crystal, system, theory, remark, result
amorphous SiO2 surface bearing 4.1 OH groups per nm², "reaction O-H* + Ru(EtCp)2 → O-Ru(EtCp)* + EtCpH (Ru(EtCp)2 = bis(ethylcyclopentadienyl)ruthenium) at a full inhibitor layer of (dimethylamino)dimethyl(3,3,3-trifluoropropyl)silane (bound by SiMe2(C2H4CF3)(NMe2) + H* → SiC5H10F3* + C2H7N; 2.1 per nm²), less one molecule per cell,, 1.45 nm² cell, gas at 10 Pa", transition-state theory on rev-vdW-DF2//r2SCAN+rVV10, "not checked against measurements; from a constrained structure, not a true saddle; one patch of a glass that a learned potential made; the slab has a lower form; with estimated vibrations", "Arrhenius E_a of the reaction from the adsorbed state at 250 °C 2.52 eV; log10 k_fwd (k_fwd in s⁻¹, adsorbed reactant) at 250 °C -13.2; log10 of the reverse rate constant in s⁻¹ at 250 °C 2.6; log10 of the reaction probability per impingement at T = 250 °C -22.5"
bare TiN(100) surface, "dicarbonyl(cyclopentadienyl)(ethyl)ruthenium adsorbed on a full inhibitor layer of acetic acid (bound by AcOH → C2H3O2* + ½ H2; 5.6 per nm²), less one molecule per cell,, 1.78 nm² cell", transition-state theory on r2SCAN+rVV10, not checked against measurements; with estimated vibrations, Arrhenius parameter E_a of molecular desorption at 250 °C 1.13 eV; log10 of the attempt frequency for molecular desorption in s⁻¹ at 250 °C 17.9; log10 of the molecular desorption rate constant in s⁻¹ at 150 °C 4.5; log10 of the molecular desorption rate constant in s⁻¹ at 250 °C 7.1; log10 of the molecular desorption rate constant in s⁻¹ at 350 °C 8.8